Computed values

When hP12-WB2 (space group P63/mmc) is calculated with GGA-PBE, the DOS near E_F (about ±0.4 eV) is 0.263 states/eV per atom.

We ran GGA-PBEsol on tetragonal CaPb (space group I4/mmm) (constrained to the CaIn lattice) and found that its DOS near E_F (about ±0.4 eV) is 0.498 states/eV per atom.